formula & space group & method & magnetization M [μB per atom] \\
\hline
monoclinic Pd$_5$S$_2$ & C2/c & r²SCAN+rVV10 & 0.00 \\
orthorhombic ScRhGe & Pnma & r2SCAN & 0.00 \\
triclinic Cu$_2$C$_3$Se$_3$ & P-1 & r2SCAN & 0.00 \\
cubic Lu$_2$MgS$_4$ & Fd-3m & r2SCAN & 0.00 \\